First-principles data

Task: estimate the PBEsol result for cubic ZrAuF6 in Fm-3m.
Answer: formation energy per atom -2.5 eV per atom